DFT results

cuprite cuprous oxide, cobalt interstitial by r2SCAN → Q$_{Bader}$(Co), q = +1 0.49 e
InAl7N8 (Cm), interstitial Co, an ordered alloy by r2SCAN → Q$_{Bader}$(Co), q = +3 0.89 e, Q$_{Bader}$(Co), q = +2 0.69 e, Q$_{Bader}$(Co), q = +1 0.35 e, Q$_{Bader}$(Co), q = 0 -0.37 e, Q$_{Bader}$(Co), q = -1 -0.87 e
CoCl$_2$(10-14) plus one CoCl$_2$ unit, added Co atom (originally bonded to 4 Cl) carrying 2 CH3 (the surface has 2 Cl fewer), 1.49 nm² surface cell by r²SCAN+rVV10 (remark: another spin state is close in energy) → QTAIM charge of the Co atom 0.76 e, combined Bader charge of the ligands -0.36 e, outward atomic displacement of Co -0.05 Å, bond length from the Co atom to its nearest bonded surface atom 2.29 Å, number of surface atoms still bonded to the Co atom 2
CoO(100) at zero adsorbate coverage, top Co atom (originally bonded to 5 O) carrying 2 acac (the surface has 2 H on its O atoms), 1.42 nm² surface cell by r²SCAN+rVV10 → QTAIM charge of the Co atom 1.34 e, combined Bader charge of the ligands -1.53 e, outward atomic displacement of Co 1.17 Å, bond length from the Co atom to its nearest bonded surface atom 1.95 Å, number of surface atoms still bonded to the Co atom 2